{"compound": "InGaZnO₄ in a low-density amorphous state at 4.75 g/cm³", "system": "Ga atom (bonded to 4 O; 2.91 Å from the defect) at an O vacancy holding one H (charge -1; as H on metal; the missing O was bonded to 1 In, 2 Ga and 1 Zn; nearest metals Ga at 1.9 Å, Ga at 2.2 Å, In at 2.3 Å, Ga at 2.9 Å and Zn at 3.0 Å)", "method": "HSE06 on r2SCAN geometries", "remark": "such values missed their lab check; a learned potential made the glass; metals trap two of the electrons, and in HSE06 such forms are almost never as stable as charge +1", "⁷¹Ga quadrupolar coupling constant C_Q [MHz]": -14.8}